Al2GaCu2 (space group P-3m1, no. 164)
functional: SevenNet-l3i5 (machine-learned potential)
elastic constant C44: 25.89 GPa
Poisson's ratio (Hill average): 0.402
longitudinal speed of sound in a polycrystal: 4.817 km/s
transverse speed of sound in a polycrystal: 1.948 km/s
elastic Debye temperature: 265.5 K

Bi3SnGaZn (space group C2, no. 5)
functional: AM05
density of states within about 0.4 eV of the Fermi level: 0.199 states/eV per atom

CuNi6Ta (space group P-6m2, no. 187)
functional: PET-OMat-S (machine-learned potential)
bulk modulus: 200 GPa

GaInZr4 (space group I422, no. 97)
functional: TM
density of states within about 0.2 eV of the Fermi level: 1.022 states/eV per atom